| compound | symmetry | functional | computed widest gap near the Fermi level [eV] | computed gap between filled and empty levels [eV] | experiment |
|---|---|---|---|---|---|
| Sc2InAlN4 | R-3m | DFT (PBEsol) | 1.297 | 1.297 | - |
| InGaO3 | Cm | PBE0 | 3.802 | 3.802 | InGaO3 (β-Ga2O3 type, C2/m): band gap 3.3 eV (approximate) |